{"compound": "GaN", "system": "Fe_Ga center", "method": "r2SCAN with HSE06 band edges", "remark": "less sure for a partly filled d or f shell; a charge may not be stable; the host's gap may be too narrow; this method missed its lab check", "transition level ε(2+/+) measured from the VBM [eV]": 0.15, "transition level ε(2+/+) measured down from the CBM [eV]": 3.06}
{"compound": "otherwise H-terminated Si(110)", "system": "band of the scissor of SiH2 bonded to Cl and Si (one mode per cell) at the reacting site after the step SiH2Cl2(g) → SiH2Cl* + Cl* (at two bonded surface atoms (bare Si and bare Si)), 1.3 nm² cell", "method": "rev-vdW-DF2", "remark": "not checked against measurements; the product may have lower forms", "out-of-plane IR intensity per cell [km/mol]": 1.5}
{"compound": "Ge", "system": "Zr_Ge center, neutral, Zr relaxed off the site", "method": "DFT-r2SCAN", "off-center displacement of Zr [angstrom]": 0.92}
{"compound": "bixbyite In2O3", "space_group": "No. 206", "system": "v_O-v_O pair, in its lowest form at each charge", "method": "DFT-r2SCAN", "remark": "not checked against measurements", "V_rel (q = +2, EF = VBM) [Å³]": 2.9, "relaxation volume (charge state +2, electron reservoir at the CBM) [Å³]": 13.7, "min. slope of formation energy vs. (001) biaxial tensile strain across orientational variants of the defect, q = +2, EF = VBM [meV/%]": -46, "largest (most positive) strain derivative of the formation energy among defect orientations, (001) biaxial tension, charge state +2, Fermi level at the valence band maximum [meV/%]": -22, "rate of change of the formation energy with uniaxial-stress tensile strain along [110], q = +2, Fermi energy at the valence band edge, lowest value over orientations [meV/%]": -50, "formation energy change per unit tensile strain under [110] uniaxial stress, highest value over orientations, q = +2, EF at the valence band maximum [meV/%]": 18}
{"compound": "β-Si3N4(0001) surface terminated with 6.0 NH2 and 6.0 NH per nm²", "system": "band of the N-H stretch of hydrogen-bonded NH2 bonded to two Si (the lower in wavenumber of 2 such; one mode per cell) at the reacting site after the step N-H* + MoCl5 → N-MoCl4* + HCl, 1.5 nm² cell", "method": "r2SCAN+rVV10", "remark": "such values missed their lab check in r2SCAN+rVV10; the product may have lower forms", "harmonic normal-mode frequency [cm⁻¹]": 2912, "harmonic vibrational frequency upon H-to-D isotopic substitution [cm⁻¹]": 2129}
{"compound": "F-43m GaAs containing 6.9×10²⁰ cm⁻³ of C_As defects (3.12% of As sites)", "system": "periodic array of neutral dopants, at the undoped r2SCAN lattice, no spin-orbit coupling", "method": "LAK on r2SCAN geometries", "remark": "not checked against measurements", "number of mobile holes per impurity atom": 1}
{"compound": "gas-phase reaction AlEt3(SMe2) → AlEt3 + Me2S", "method": "a collision-limit estimate on ωB97M(2)//PBE0-D3(BJ)", "remark": "not checked against measurements", "upper-limit estimate of log10(k∞ / s⁻¹) at T = 200 °C": 10.5, "upper-limit estimate of log10(k∞ / s⁻¹) at T = 300 °C": 11.9, "upper-limit estimate of log10(k∞ / s⁻¹) at T = 400 °C": 12.8}
{"compound": "bare MnO(100) surface", "system": "reaction Mn* + Zn(CH3)2(g) → [1 Zn in Mn's place]* + Mn(CH3)2(g) at a top Mn atom (originally bonded to 5 O), 1.35 nm² cell", "method": "ωB97M-V//r2SCAN+rVV10", "remark": "not checked against measurements", "energy change of the conversion reaction [eV]": 2.23}
{"compound": "a-WO3 with 4.1 OH/nm² (W native oxide model)", "system": "reaction OH* + H2 → H* + H2O, 1.46 nm² cell, gas at 10 Pa", "method": "transition-state theory on ωB97M-V//r2SCAN+rVV10", "remark": "r2SCAN+rVV10 missed its lab check on barriers; an upper limit; from a constrained structure, not a true saddle; one patch of a glass that a learned potential made; with estimated vibrations", "log10 of the site-normalized net reaction rate in s⁻¹ at 150 °C, with competing channels neglected": -17.3, "log10 of the site-normalized net reaction rate in s⁻¹ at 250 °C, with competing channels neglected": -13.2, "log10 of the site-normalized net reaction rate in s⁻¹ at 350 °C, with competing channels neglected": -10.5, "log10 of the site-normalized net reaction rate in s⁻¹ at 450 °C, with competing channels neglected": -8.4}
{"compound": "amorphous SiO2 with 4.1×10¹⁴ OH/cm²", "system": "reaction Ru(acac)2(CO)2 → Ru(acac)2(CO)* + CO (Ru(acac)2(CO)2 = bis(acetylacetonato)dicarbonylruthenium) at a full inhibitor layer of bis(dimethylamino)dimethylsilane (bound by SiMe2(NMe2)2 + H* → SiC4H12N* + C2H7N; 2.1 per nm²), 1.45 nm² cell, gas at 10 Pa", "method": "transition-state theory on optB88-vdW//r2SCAN+rVV10", "remark": "not checked against measurements; one patch of a glass that a learned potential made; the slab has a lower form; with estimated vibrations", "decadic logarithm of the rate coefficient in s⁻¹ for reaction out of the adsorbed state at 250 °C": -10.9}
{"compound": "the gas-phase ligand exchange NiCl2 + BH3 → NiHCl + BH2Cl", "method": "collision-limit rate theory on PBE0-D3(BJ)//ωB97X-D3(BJ)", "remark": "not checked against measurements; no saddle was found, and the real rate may be far lower; the pair may be trapped as a complex", "decadic logarithm of an upper limit on the reaction rate constant in cm³ per molecule per second at 100 °C in the high-pressure limit": -13.8, "decadic logarithm of an upper limit on the reaction rate constant in cm³ per molecule per second at 200 °C in the high-pressure limit": -12.4, "decadic logarithm of an upper limit on the reaction rate constant in cm³ per molecule per second at 300 °C in the high-pressure limit": -11.5, "decadic logarithm of an upper limit on the reaction rate constant in cm³ per molecule per second at 400 °C in the high-pressure limit": -10.8}
{"compound": "amorphous InGaZnO4", "system": "Zn atom (bonded to 4 O; 3.05 Å from the defect) at an O vacancy (charge +2; the missing O was bonded to 3 In and 1 Zn; nearest metals In at 2.2 Å, In at 2.4 Å, Zn at 2.5 Å, In at 2.5 Å and Zn at 3.1 Å)", "method": "DFT-r2SCAN", "remark": "not checked against measurements; a learned potential made the glass; without the cell's charged background, about 0.2 eV higher per unit of positive charge; with the core hole its sign may differ", "ΔEB(Zn 1s, initial state) with respect to the pristine-film Zn average [eV]": 0.30, "initial-state Zn 1s core-level binding energy shift relative to the same atom in the defect-free structure [eV]": 0.15}